Relaxed structures from a DFT study of Ge on In's site at the perfect screw dislocation in InP (F-43m)

They can include metastable forms and reference structures, such as a clean host or a free molecule. Learned potentials proposed many of the starting structures, and made any amorphous part.

The defect in the dipole's cell (GeIn287P288, net moment 1 μB), relaxed in r2SCAN:
576
Lattice="22.1075 -20.4519 2.0873 21.4886 20.4519 -2.0897 0 0 16.707" pbc="T T T"
In 31.323 10.64 -1.012
P 14.397 9.725 -0.797
P 28.899 9.842 -0.78
In 14.392 7.168 -0.707
P 26.487 6.439 -0.598
P 21.65 9.805 -0.567
In 16.806 10.59 -0.638
In 24.059 10.678 -0.607
P 16.806 13.145 -0.603
In 26.463 14.107 -0.63
P 19.252 6.375 -0.543
In 21.658 7.248 -0.521
P 24.052 13.235 -0.534
In 19.21 14.022 -0.508
In 19.281 3.823 -0.383
P 19.189 16.574 -0.34
In 21.585 17.461 -0.319
In 42.373 0.416 0.036
P 21.494 20.007 -0.013
In 6.023 0.497 0.111
In 31.155 0.589 0.083
P 26.733 -3.809 0.393
In 14.701 -3.076 0.413
P 5.918 3.037 0.419
In 29.147 -2.958 0.491
In 37.416 3.74 0.464
P 35.012 2.809 0.641
P 12.349 -4.049 0.741
In 8.327 3.851 0.679
P 31.632 -7.225 0.845
In 12.287 -6.568 0.824
P 8.33 6.418 0.782
In 32.555 7.215 0.933
P 10.75 9.782 1.014
P 32.551 9.778 1.039
In 10.747 7.216 1.128
P 9.84 -7.253 1.191
In 34.034 -6.392 1.218
In 13.171 10.599 1.249
P 34.011 -3.809 1.285
P 30.121 6.468 1.277
In 27.694 10.697 1.338
P 13.231 2.89 1.378
In 30.118 3.935 1.359
P 15.615 6.34 1.418
P 27.698 13.26 1.423
P 11.151 -0.615 1.522
In 18.025 7.203 1.528
In 25.279 7.284 1.498
P 18.02 9.76 1.467
P 25.279 9.841 1.471
In 20.427 10.633 1.523
In 15.582 14.004 1.468
In 36.439 -3.036 1.635
In 7.343 -2.878 1.569
P 27.726 3.032 1.622
In 15.627 3.781 1.581
P 22.874 6.407 1.575
P 20.418 13.189 1.58
In 22.824 14.063 1.573
P 4.945 -3.786 1.65
P 20.495 2.965 1.737
In 22.893 3.851 1.731
P 22.791 16.616 1.752
P 36.252 -0.498 2.014
In 13.46 0.382 2.003
In 27.707 0.481 1.953
P 18.204 -0.468 2.112
P 25.347 -0.413 2.064
In 20.596 0.421 2.063
In 38.684 0.375 2.105
In 2.383 0.455 2.09
P 7.238 -0.357 2.177
P 20.806 -17.488 2.415
In 23.207 -16.601 2.419
P 23.108 -3.834 2.387
In 18.284 -3.018 2.385
In 25.51 -2.95 2.44
P 15.885 -3.898 2.527
P 38.644 2.916 2.522
In 4.718 3.879 2.525
P 23.181 -14.045 2.569
In 18.326 -13.266 2.613
In 25.588 -13.176 2.646
In 20.735 -9.826 2.616
P 20.729 -7.267 2.559
In 23.136 -6.389 2.566
P 15.913 -14.147 2.72
P 18.325 -10.705 2.672
P 25.587 -10.615 2.67
P 27.999 -7.181 2.711
In 15.894 -6.454 2.669
P 30.45 -3.776 2.657
In 11.039 -3.021 2.7
In 27.994 -9.74 2.81
P 9.553 3.125 2.839
In 33.776 3.703 2.837
In 13.486 -9.867 2.893
P 13.49 -7.311 2.927
In 30.422 -6.342 2.889
Ge 31.251 0.563 3.017
P 33.757 6.283 2.962
In 9.486 0.589 3.09
In 31.332 10.659 3.165
P 35.281 -7.296 3.3
In 8.629 -6.335 3.324
P 11.984 6.35 3.268
In 32.815 -2.949 3.392
P 31.335 2.915 3.383
In 11.988 3.778 3.39
In 28.909 7.279 3.402
P 14.381 9.768 3.382
P 28.911 9.838 3.402
P 8.665 -3.76 3.521
In 14.393 7.204 3.473
In 16.798 10.61 3.539
In 26.46 14.096 3.539
P 19.243 6.357 3.634
P 26.496 6.437 3.579
P 21.646 9.795 3.609
In 24.054 10.668 3.571
P 16.788 13.168 3.573
P 24.051 13.225 3.64
P 37.676 -3.895 3.704
P 16.853 2.919 3.717
In 26.515 3.884 3.707
In 21.648 7.238 3.655
In 19.196 14.035 3.672
In 3.703 -2.951 3.784
In 40.074 -3.02 3.842
P 24.118 3.004 3.83
In 19.261 3.8 3.796
P 19.164 16.59 3.841
In 21.565 17.472 3.864
P 29.166 -0.278 3.958
P 39.987 -0.472 4.128
In 16.896 0.381 4.135
In 24.2 0.459 4.146
P 14.457 -0.49 4.249
P 3.534 -0.416 4.169
P 21.821 -0.442 4.16
In 35.13 0.363 4.231
In 42.378 0.417 4.175
P 21.458 20.018 4.172
In 5.907 0.456 4.252
P 32.746 -0.561 4.43
P 24.426 -17.451 4.487
In 19.565 -16.653 4.526
P 19.502 -3.877 4.48
In 21.9 -2.99 4.457
In 19.518 -6.433 4.644
P 26.789 -3.741 4.568
In 14.634 -3.036 4.588
In 29.212 -2.848 4.636
P 5.944 3.02 4.597
P 19.551 -14.093 4.685
P 26.804 -14.017 4.739
In 21.96 -13.209 4.663
P 21.961 -10.648 4.706
In 24.372 -9.767 4.744
P 17.115 -7.314 4.74
P 24.378 -7.202 4.67
In 37.408 3.762 4.663
In 14.692 -13.317 4.847
In 17.11 -9.873 4.775
In 26.791 -6.313 4.766
In 29.212 -13.162 4.923
P 14.704 -10.755 4.934
P 29.213 -10.606 4.913
P 12.195 -3.783 4.89
P 35.005 2.878 4.875
In 8.326 3.968 4.9
P 31.639 -7.231 5.024
In 12.232 -6.377 4.993
P 8.317 6.501 4.971
In 31.634 -9.79 5.146
In 32.548 7.189 5.103
P 10.752 9.802 5.191
P 32.547 9.757 5.204
In 10.755 7.238 5.302
P 9.834 -7.224 5.371
In 34.074 -6.479 5.378
P 34.099 -3.951 5.424
P 30.143 6.348 5.429
In 13.167 10.626 5.452
In 27.684 10.695 5.506
P 13.213 2.827 5.588
In 30.149 3.767 5.573
P 15.608 6.317 5.586
P 18.018 9.756 5.634
P 25.275 9.829 5.646
P 27.68 13.25 5.6
In 7.366 -2.924 5.719
P 22.87 6.405 5.75
In 18.017 7.196 5.702
In 25.277 7.271 5.674
In 20.426 10.632 5.696
P 20.423 13.191 5.748
In 15.574 14.008 5.66
In 22.83 14.069 5.744
P 4.954 -3.802 5.819
In 36.471 -3.048 5.804
P 27.719 3.033 5.807
In 15.613 3.751 5.766
P 20.498 2.964 5.906
In 22.898 3.852 5.899
P 22.805 16.625 5.915
In 9.461 0.552 6.042
In 27.907 0.507 6.107
P 18.199 -0.481 6.204
P 36.477 -0.515 6.198
P 25.485 -0.389 6.219
In 20.582 0.417 6.194
P 7.122 -0.417 6.303
In 38.83 0.383 6.266
In 2.364 0.455 6.301
In 13.354 0.344 6.434
In 18.269 -3.026 6.54
P 20.8 -17.489 6.584
In 23.201 -16.606 6.587
P 23.134 -3.821 6.569
In 25.538 -2.929 6.62
P 23.184 -14.048 6.74
P 20.74 -7.258 6.741
In 23.149 -6.379 6.743
P 15.873 -3.914 6.657
P 38.673 2.918 6.691
In 4.713 3.878 6.674
In 18.328 -13.254 6.791
In 25.59 -13.171 6.821
P 25.588 -10.612 6.843
In 20.74 -9.817 6.795
In 15.889 -6.469 6.825
P 30.438 -3.763 6.836
P 15.919 -14.128 6.914
P 18.331 -10.694 6.856
P 28 -7.188 6.882
In 13.478 -9.878 7.026
In 28 -9.75 6.978
P 13.477 -7.318 7.02
P 9.543 2.988 6.967
In 30.414 -6.326 7.053
In 11.042 -3.131 7.131
P 32.968 -0.514 7.137
In 33.736 3.763 7.076
P 33.769 6.337 7.153
In 31.323 10.633 7.335
In 32.858 -3.022 7.439
P 11.969 6.344 7.437
P 35.263 -7.265 7.532
In 8.607 -6.357 7.513
In 11.94 3.778 7.54
In 28.91 7.262 7.523
P 14.395 9.733 7.542
P 11.15 -0.615 7.612
In 14.39 7.175 7.641
P 28.903 9.82 7.554
P 8.614 -3.798 7.733
P 31.346 2.964 7.665
P 26.499 6.42 7.749
In 16.803 10.596 7.712
In 24.059 10.677 7.744
P 16.802 13.152 7.743
In 26.463 14.106 7.72
P 19.252 6.375 7.808
In 21.658 7.248 7.833
P 21.65 9.804 7.785
P 24.052 13.235 7.817
In 19.206 14.026 7.843
P 37.655 -3.892 7.913
P 16.886 2.932 7.896
In 26.514 3.866 7.912
In 40.054 -3.018 8.037
In 3.719 -2.938 7.95
P 24.111 2.999 8.002
In 19.282 3.823 7.967
P 19.184 16.579 8.006
In 21.582 17.464 8.032
P 3.621 -0.399 8.343
P 21.793 -0.434 8.313
P 28.953 -0.402 8.292
In 35.115 0.328 8.265
In 17.102 0.404 8.304
In 24.195 0.451 8.261
P 21.488 20.009 8.329
P 14.771 -0.536 8.398
P 39.965 -0.474 8.368
In 42.354 0.416 8.38
In 6.021 0.498 8.463
P 19.484 -3.864 8.649
In 21.887 -2.981 8.621
P 24.417 -17.447 8.663
In 19.579 -16.64 8.701
In 31.296 0.532 8.681
In 21.965 -13.211 8.835
P 24.366 -7.223 8.849
In 19.511 -6.421 8.818
P 26.759 -3.797 8.754
In 14.7 -3.077 8.764
In 29.17 -2.914 8.846
P 5.917 3.037 8.771
In 37.414 3.755 8.821
P 19.559 -14.086 8.858
P 26.806 -14.015 8.915
P 21.961 -10.654 8.881
In 24.37 -9.78 8.922
P 17.102 -7.292 8.918
In 26.775 -6.351 8.944
In 14.695 -13.265 9.029
In 17.106 -9.852 8.953
P 35.023 2.842 9.032
In 8.326 3.851 9.031
In 29.208 -13.14 9.132
P 14.69 -10.699 9.112
P 29.215 -10.584 9.101
P 12.349 -4.051 9.092
P 8.329 6.418 9.133
P 31.633 -7.202 9.2
In 12.286 -6.57 9.174
In 31.64 -9.772 9.326
In 32.557 7.23 9.286
P 10.749 9.781 9.362
P 32.554 9.792 9.391
P 9.839 -7.258 9.54
In 10.746 7.216 9.479
In 34.03 -6.352 9.58
P 30.117 6.503 9.62
In 13.174 10.59 9.596
P 33.992 -3.765 9.679
P 13.231 2.889 9.729
In 30.126 3.973 9.703
In 27.699 10.689 9.675
P 15.615 6.34 9.765
In 25.287 7.278 9.842
P 18.019 9.761 9.816
P 25.283 9.836 9.818
P 27.7 13.255 9.768
In 15.585 13.997 9.822
In 7.342 -2.879 9.921
P 11.152 -0.616 9.875
In 15.627 3.781 9.931
P 22.879 6.403 9.924
In 18.025 7.203 9.879
In 20.427 10.633 9.874
P 20.418 13.189 9.929
In 22.824 14.064 9.924
P 4.945 -3.787 10.001
In 36.429 -3.033 10
P 27.743 3.02 9.992
P 20.497 2.965 10.085
In 22.896 3.847 10.078
P 22.791 16.617 10.101
In 27.699 0.457 10.322
P 36.285 -0.492 10.399
P 25.331 -0.418 10.409
In 13.461 0.381 10.355
In 20.602 0.42 10.4
In 2.379 0.455 10.439
P 18.208 -0.466 10.458
P 7.237 -0.357 10.528
In 38.707 0.387 10.467
P 23.102 -3.837 10.737
In 18.285 -3.016 10.733
P 20.803 -17.487 10.763
In 23.204 -16.601 10.769
In 25.503 -2.954 10.788
P 23.181 -14.045 10.919
P 20.729 -7.266 10.91
In 23.135 -6.391 10.915
P 15.887 -3.894 10.878
P 38.658 2.927 10.871
In 4.717 3.876 10.877
In 18.333 -13.258 10.965
In 25.589 -13.175 10.997
P 18.329 -10.698 11.024
P 25.59 -10.614 11.022
In 20.738 -9.824 10.967
In 15.896 -6.449 11.019
P 30.46 -3.745 11.05
P 15.924 -14.132 11.076
P 28.006 -7.175 11.068
In 11.039 -3.022 11.052
In 13.489 -9.857 11.245
In 27.998 -9.736 11.162
In 30.428 -6.321 11.249
P 9.552 3.123 11.191
In 33.793 3.785 11.203
P 13.492 -7.303 11.278
P 33.785 6.351 11.323
In 9.485 0.587 11.442
In 31.334 10.67 11.517
P 35.287 -7.306 11.642
In 31.252 0.62 11.581
P 11.984 6.346 11.619
In 8.629 -6.336 11.673
In 11.988 3.775 11.742
In 28.902 7.304 11.747
P 14.385 9.757 11.729
P 31.351 3.157 11.778
In 14.394 7.195 11.824
P 28.909 9.859 11.753
P 8.665 -3.761 11.871
In 32.833 -2.996 11.865
P 26.496 6.441 11.93
In 16.8 10.602 11.891
In 24.057 10.667 11.919
P 16.794 13.16 11.924
In 26.463 14.091 11.889
P 19.244 6.356 11.984
In 21.652 7.236 12.004
P 21.648 9.793 11.96
P 24.052 13.224 11.99
In 19.201 14.031 12.024
P 37.687 -3.902 12.055
In 3.704 -2.952 12.136
P 16.853 2.92 12.068
In 19.262 3.799 12.146
In 26.514 3.886 12.056
In 40.083 -3.02 12.196
P 24.115 3.006 12.183
P 19.173 16.586 12.193
In 21.573 17.471 12.217
P 29.003 -0.357 12.416
P 40.011 -0.471 12.484
P 3.532 -0.417 12.519
P 21.802 -0.444 12.507
In 16.901 0.382 12.484
In 42.398 0.419 12.528
In 24.174 0.461 12.484
P 21.467 20.016 12.529
P 14.461 -0.487 12.601
In 35.247 0.381 12.615
In 5.905 0.454 12.604
P 24.424 -17.451 12.838
P 19.497 -3.874 12.831
In 21.893 -2.99 12.805
In 19.576 -16.648 12.878
P 26.736 -3.786 12.926
In 14.637 -3.033 12.94
P 19.555 -14.09 13.038
In 21.962 -13.212 13.015
P 24.358 -7.221 13.024
In 19.521 -6.428 12.996
In 29.133 -2.881 13.004
P 5.942 3.017 12.95
In 37.436 3.778 13.011
P 26.801 -14.02 13.091
P 21.956 -10.653 13.058
In 17.122 -9.857 13.127
In 24.366 -9.78 13.097
P 17.117 -7.302 13.093
In 26.768 -6.345 13.121
P 32.928 -0.597 13.116
In 14.715 -13.279 13.199
P 12.196 -3.777 13.243
P 35.035 2.895 13.215
In 29.209 -13.169 13.276
P 14.717 -10.725 13.289
P 29.209 -10.613 13.267
In 12.234 -6.371 13.345
In 8.325 3.963 13.253
P 8.315 6.496 13.325
P 31.637 -7.248 13.378
In 31.631 -9.807 13.498
In 32.547 7.218 13.454
P 10.753 9.789 13.544
P 32.549 9.782 13.562
P 9.836 -7.214 13.724
In 34.085 -6.559 13.741
In 10.754 7.227 13.655
P 34.147 -4.038 13.814
P 30.123 6.441 13.809
In 13.175 10.59 13.81
P 13.213 2.827 13.942
In 30.109 3.883 13.912
P 15.608 6.315 13.941
In 27.683 10.699 13.864
In 25.275 7.279 14.023
P 18.019 9.753 13.988
P 25.274 9.835 13.999
In 20.429 10.629 14.048
P 27.68 13.254 13.956
In 15.585 13.987 14.016
In 7.367 -2.925 14.072
In 15.614 3.749 14.12
P 22.87 6.407 14.103
In 18.019 7.193 14.054
P 20.425 13.188 14.102
In 22.833 14.067 14.097
P 4.955 -3.806 14.17
In 36.502 -3.082 14.167
P 27.709 3.046 14.166
P 20.495 2.965 14.26
In 22.893 3.853 14.251
P 22.808 16.623 14.27
In 9.46 0.551 14.395
In 20.578 0.418 14.549
In 27.779 0.506 14.454
P 18.196 -0.48 14.559
P 36.567 -0.543 14.555
P 25.394 -0.399 14.59
In 38.9 0.395 14.636
P 7.121 -0.418 14.655
In 2.372 0.454 14.656
In 13.357 0.344 14.788
P 20.807 -17.489 14.937
In 23.206 -16.606 14.942
P 23.108 -3.83 14.924
In 18.269 -3.024 14.895
P 15.874 -3.91 15.012
In 25.507 -2.939 14.972
P 38.687 2.923 15.043
In 4.714 3.875 15.029
P 23.183 -14.05 15.095
In 18.339 -13.249 15.145
In 20.741 -9.819 15.149
P 20.732 -7.261 15.095
In 23.139 -6.386 15.097
In 25.59 -13.178 15.176
P 18.332 -10.69 15.21
P 25.582 -10.621 15.198
P 27.986 -7.208 15.236
In 15.892 -6.464 15.18
P 30.406 -3.803 15.182
P 15.93 -14.116 15.265
In 27.995 -9.766 15.334
P 9.542 2.986 15.322
In 13.483 -9.865 15.381
P 13.479 -7.307 15.375
In 30.403 -6.364 15.409
P 32.955 -0.624 15.382
In 33.761 3.775 15.391
In 11.044 -3.13 15.485
P 33.767 6.342 15.498
In 32.837 -3.156 15.782
P 11.969 6.341 15.793
P 35.281 -7.308 15.893
In 8.608 -6.354 15.869
In 11.94 3.775 15.895
In 28.894 7.291 15.91
P 11.152 -0.613 15.966
P 31.342 3.024 15.976
P 8.615 -3.795 16.088
P 37.678 -3.913 16.273
In 3.722 -2.94 16.304
P 16.885 2.933 16.253
In 26.495 3.888 16.253
In 40.071 -3.025 16.391
P 24.101 3.004 16.36
In 35.178 0.322 16.533
P 28.87 -0.447 16.609
In 24.163 0.457 16.642
P 39.992 -0.483 16.739
P 3.623 -0.401 16.699
P 21.771 -0.436 16.68
In 17.102 0.405 16.661
P 14.771 -0.535 16.755
P 24.418 -17.449 17.019
P 19.478 -3.866 17.007
In 21.88 -2.983 16.982
In 19.594 -16.636 17.057
P 19.561 -14.084 17.215
In 21.968 -13.211 17.191
P 21.958 -10.655 17.236
P 24.356 -7.229 17.203
In 19.509 -6.423 17.174
P 26.804 -14.019 17.271
In 17.106 -9.854 17.307
In 24.366 -9.785 17.276
P 17.1 -7.293 17.273
In 26.765 -6.363 17.296
In 14.698 -13.265 17.378
In 29.207 -13.147 17.487
P 14.689 -10.7 17.465
P 29.212 -10.593 17.457
In 31.64 -9.791 17.68
